crystal, space group, case, expt., theory, remark, result
cubic perovskite KTaO₃, -, -, electronic permittivity = 4.592, DFT (r2SCAN), -, high-frequency dielectric constant ε∞ (r2SCAN) 4.91
In8SbAs7, F-43m, -, -, "Meep, on r2SCAN+rVV10", -, extinction ratio of the wire grid at 365 nm 23.9 dB; transmittance of the wire-grid polariser at a wavelength of 365 nm 68 %
CaY₃CO₃, Pm3̄m, -, -, DFT (r2SCAN), -, magnetic moment 0.00 μB per atom
Ca₅Sb₂Te₂(110) surface, Cmce, -, -, r2SCAN+rVV10, perhaps lowered by a distortion, surface energy per unit area 0.73 J/m^2
FeCo₁₀B₃, Fm3̄m, -, -, DFT (r2SCAN), -, magnetic moment 1.24 μB per atom
NbTcB₃, Cmcm, -, -, DFT (r2SCAN), -, magnetic moment 0.00 μB per atom
filled skutterudite CeFe₄P₁₂, -, -, -, DFT (r2SCAN), -, calculated density 5.22 g/cm³; decomposition energy (negative if stable) -41 meV per atom; atomization energy per atom 4.32 eV/atom
Cs6ZnTl6Ge6, R-3, (01-12) surface, -, DFT-PBEsol, -, surface energy per unit area 0.16 J/m^2
β′-MoO₃, P2₁/c, -, -, DFT (r2SCAN), -, bulk modulus B0 33 GPa
CaB₄, Pnma, -, -, DFT (r2SCAN), -, magnetic moment 0.00 μB per atom
ScAsS(110) surface, P4/nmm, -, -, DFT (r2SCAN), -, surface energy per unit area 0.63 J/m^2
Bi₂Te₃, C2/m, -, -, optB86b-vdW, -, magnetic moment 0.00 μB per atom
Mg₂AlVO₆, R3, -, -, GW (G0W0@r2SCAN), -, theoretical bandgap energy 4.09 eV
rocksalt YN, -, -, -, DFT (r2SCAN), -, magnetic moment 0.00 μB per atom
Pb₄Bi₃Fe₂Cr₃O₁₆, C2, temperature: 300, -, "Boltzmann equation in PET-OMat, on a structure that the potential relaxed and DFT didn't", without scattering by spins, "average phonon thermal conductivity at 300 K from Boltzmann transport with an ML potential 0.86 W/m-K; BTE-calculated κ_latt in the direction of easiest heat flow at 300 K (ML interatomic potential) 1.05 W/m-K; lattice contribution to the thermal conductivity at 300 K, minimized over direction (Boltzmann equation, ML interatomic potential) 0.60 W/m-K; ratio of κL along the most conductive direction to that along the least conductive at 300 K (Boltzmann transport, ML interatomic potential) 1.76; mean lattice contribution to the thermal conductivity at 300 K with all elements monoisotopic (Boltzmann equation, machine-learnt potential) 0.86 W/m-K; κL along a at 300 K (MLIP, BTE) 1.05 W/m-K"
Ca₆Pb₂ON, Fm3̄m, -, -, revTPSS, -, calculated density 4.91 g/cm³; electronic DOS g(EF) 0.52 per eV per atom